Task: estimate the r2SCAN+rVV10 result for CH2 adsorbed on amorphous HfO2 with 6.7 OH per nm² (coverage 0.84 per nm², intact) (remark: one small patch, and a learned potential made the glass; at best metastable, as a reacted form is lower in r2SCAN+rVV10; a bond of the surface opens).
Answer: shortest C_ads–Hf_surf bond distance 2.35 Å, shortest C_ads–O_surf bond distance 1.45 Å and largest change in d(C–H) from the free to the adsorbed molecule 0.029 Å